Simulation summary

DFT (r2SCAN) predicts that RbCdP in P4/nmm, no. 129 has a density of 4.573 g/cm³, a mean nearest-neighbor separation of 2.980 Å, an a of 4.531 Å, a lattice parameter c of 8.096 Å and a ⟨d⟩ from the Rb site to its 13 NNs of 3.701 Å.

DFT (r2SCAN) gives Cs4ClBr3 in Pm-3m a density of 3.518 g/cm³, a mean nearest-neighbor separation of 3.624 Å, an a of 7.248 Å and a ⟨d⟩ from the Cs site to its 6 NNs of 3.624 Å.

hybrid DFT (HSE06) gives chalcopyrite MgSnAs<sub>2</sub> in I-42d, no. 122 a density of 4.393 g/cm³, a mean nearest-neighbor separation of 2.617 Å, an a of 6.096 Å, a lattice parameter c of 11.91 Å and a mean bond length at the Mg site for 4-fold coordination of 2.625 Å.

As measured, CsIBr2 (Pnma) has a density of 4.25 g/cm³ (298 K). DFT (r2SCAN) predicts that cesium dibromoiodide (CsIBr<sub>2</sub>) in P6<sub>3</sub>/mmc, no. 194 has a density of 2.819 g/cm³, a mean nearest-neighbor separation of 2.965 Å, an a of 6.012 Å, a lattice parameter c of 15.79 Å and a ⟨d⟩ from the Cs site to its 6 NNs of 3.679 Å.

r²SCAN+D3(BJ) gives Nb4Si3GeSe4 in I-42m a density of 6.352 g/cm³, a mean nearest-neighbor separation of 2.582 Å, an a of 4.866 Å, a lattice parameter c of 18.64 Å, a mean bond length at the Si site for 8-fold coordination of 2.532 Å and a mean bond length at the Ge site for 8-fold coordination of 2.549 Å.

DFT (r2SCAN) predicts that LuRhAu2 in P4/mmm has a density of 15.96 g/cm³, a mean nearest-neighbor separation of 2.853 Å, an a of 4.035 Å, a lattice parameter c of 4.294 Å and a ⟨d⟩ from the Lu site to its 12 NNs of 2.915 Å.

DFT (r2SCAN) predicts that In2P2S2TeSe5 in P1 has a density of 4.189 g/cm³, a mean nearest-neighbor separation of 2.236 Å, an a of 6.413 Å, a b-axis length of 6.423 Å, a lattice parameter c of 8.496 Å and an average nearest-neighbor distance for selenium atoms of 2.217 Å.

DFT (r2SCAN) gives titanium cobalt antimonide (TiCoSb) in P4/nmm, no. 129 a density of 7.807 g/cm³, a mean nearest-neighbor separation of 2.607 Å, an a of 3.950 Å, a lattice parameter c of 6.232 Å and a ⟨d⟩ from the Co site to its 12 NNs of 2.680 Å.

When GeS2 (orthorhombic, Fdd2) is measured, the density is 2.94 g/cm³ (single crystal). hybrid DFT (HSE06) predicts that germanium(IV) sulfide (GeS<sub>2</sub>) in P2<sub>1</sub>, no. 4 has a density of 2.937 g/cm³, a mean nearest-neighbor separation of 2.227 Å, an a of 5.724 Å, a b-axis length of 10.12 Å, a lattice parameter c of 6.044 Å and a β (conventional cell) of 117.9 degrees.

r²SCAN+rVV10 gives ZrHfS<sub>3</sub>Se in P3m1, no. 156 a density of 5.284 g/cm³, a mean nearest-neighbor separation of 2.575 Å, an a of 3.682 Å, a lattice parameter c of 11.90 Å and a ⟨d⟩ from the Hf site to its 6 NNs of 2.603 Å.

DFT (r2SCAN) predicts that Mg2Ti3Ag in P4/mmm (remark: doubtful) has a density of 4.434 g/cm³, a mean nearest-neighbor separation of 2.876 Å, an a of 3.369 Å, a lattice parameter c of 9.901 Å and a Ti-site bond distance averaged over the first neighbor shell of 3.040 Å.

DFT (r2SCAN) gives SbFeO<sub>3</sub> in Pm, no. 6 (remark: not the ground state) a density of 5.538 g/cm³, a mean nearest-neighbor separation of 1.918 Å, an a of 4.035 Å, a b-axis length of 3.514 Å, a lattice parameter c of 4.797 Å and a β (conventional cell) of 96.06 degrees.

DFT (r2SCAN) predicts that Ti<sub>2</sub>MoSn in Cmcm, no. 63 has a density of 7.520 g/cm³, a mean nearest-neighbor separation of 2.721 Å, an a of 6.264 Å, a b-axis length of 9.514 Å, a lattice parameter c of 4.600 Å and a ⟨d⟩ from the Mo site to its 14 NNs of 2.977 Å.

hybrid DFT (HSE06) gives MgZrTiO<sub>5</sub> in Cmc2<sub>1</sub>, no. 36 a density of 4.098 g/cm³, a mean nearest-neighbor separation of 1.939 Å, an a of 3.862 Å, a b-axis length of 10.03 Å, a lattice parameter c of 10.18 Å and a mean bond length at the Ti site for 6-fold coordination of 1.986 Å.

DFT (r2SCAN) gives MgCdZn in Imma, no. 74 a density of 5.868 g/cm³, a mean nearest-neighbor separation of 2.826 Å, an a of 5.303 Å, a b-axis length of 5.673 Å, a lattice parameter c of 7.605 Å and a ⟨d⟩ from the Cd site to its 12 NNs of 2.963 Å.

hybrid DFT (HSE06) gives K2CuAuO4 in Amm2 a density of 4.453 g/cm³, a mean nearest-neighbor separation of 2.058 Å, a lattice parameter c of 11.79 Å and a K-site bond distance averaged over the first neighbor shell of 2.916 Å.